Simulation summary

According to DFT (PBE), MgCd2ZnSe4 (space group I-4) has a unit-cell parameter a of 6.034 Å, a length of lattice vector c of 12.04 Å, a volumetric mass density of 4.777 g/cc, an average nearest-neighbour interatomic distance of 2.554 Å, a smallest first-neighbour distance of magnesium of 2.590 Å and a d_max from Mg to its first coordination shell of 2.590 Å.
According to HSE06 hybrid DFT, WSTe (space group P-6m2) (remark: doubtful: the gap is so narrow that the bands may be crossed or inverted) has a computed direct band gap of 0.092 eV.